Y₂DyTl₃Se₆ (C2/m, no. 12); r2SCAN+rVV10 shifted to the HSE06 gap; long-wavelength refractive index: 2.72; high-frequency dielectric constant: 7.40; refractive index at a wavelength of 589 nm: 2.97; static electronic birefringence: 0.101; 589 nm birefringence: 0.131; threshold energy for direct absorption of 1 per micrometer: 2.91 eV
ZnAu₆Cu₅ (Immm, no. 71); r²SCAN; V/N: 14.7 Å³/atom
RbKTiCl6 (P312); r2SCAN+rVV10; energy above hull (E_hull): 93 meV per atom; cohesive energy: 3.69 eV per atom; density: 2.22 g/cm3
C₁₉H₁₈O₂ (P2₁, no. 4); r2SCAN+rVV10; C–H nearest-neighbor distance: 1.08 Å; C–O nearest-neighbor distance: 1.22 Å; C–C nearest-neighbor distance: 1.33 Å